First-principles data

crystal  symmetry  functional  bulk modulus [GPa]
intermetallic Au5In  P-6m2, #187  PET-MAD-S 1.6 (machine-learned potential)  105
BaMgPO4F  C2/c, #15  PBEsol0  94
Al3InAsBi3  Pmm2, #25  SevenNet-l3i5 (machine-learned potential)  40
TiV2CN2  I4mm, #107  GGA-PBEsol  312
ruthenium copper phosphide (RuCuP)  F-43m, #216  GGA-PBEsol  213
MgAg5  F-43m  MACE-MPA-0 (machine-learned potential)  69
intermetallic La2YNi2  Cmmm, #65  MACE-MPA-0 (machine-learned potential)  50
Y2S2BrI  Pmm2  PET-OMat-S+D3(BJ) (machine-learned potential)  28